Simulation summary

crystal	case	theory	remark	result
the reaction H2* → 2 H* on Ru(0001) precovered with 2.0 CH2CHCHCH2 per nm²	1.02 nm² cell	r²SCAN+rVV10//rev-vdW-DF2	the same calculation in rev-vdW-DF2 missed its lab check on clean surfaces' barriers	ETS − E(separately adsorbed products) 0.80 eV; transition-state energy relative to the gas-phase reactant -0.51 eV; transition-state destabilization relative to the clean surface, both energies referenced to the gas (positive = less stable) 0.16 eV
fluorine-assisted abstraction N2H4* + F* → NH2NH* + HF* on Mo(110) precovered with 7.1 F per nm²	periodic surface cell of 1.12 square nanometres	RPBE//rev-vdW-DF2	the layer rearranges into a higher form than its reference, and a lower one may exist; an adsorbed state may be short-lived	ETS − E(separately adsorbed products) 0.37 eV
the reaction CpH* → (Cp)* + H* on Rh(111) precovered with 7.9 CO per nm²	1.01 nm² cell	RPBE//rev-vdW-DF2	-	ETS − E(separately adsorbed products) 0.72 eV; transition-state destabilization relative to the clean surface, both energies referenced to the gas (positive = less stable) 1.23 eV
the reaction HCl* → Cl* + H* on Si-terminated tetragonal MoSi2(112) precovered with 14.5 O per nm²	1.24 nm² cell	r²SCAN+rVV10//rev-vdW-DF2	the same calculation in rev-vdW-DF2 missed its lab check on clean surfaces' barriers; the surface itself rearranges; the layer rearranges into a higher form than its reference, and a lower one may exist; the layer has a lower arrangement that the search missed; may include a further rebuilding of the surface	ETS − E(separately adsorbed products) 2.26 eV